Computed values

Compound  observed  Functional  Theoretical bandgap [eV]
tetragonal rhenium disilicide  ReSi2 (phase not stated): band gap 0.12 eV  DFT-r2SCAN  0.00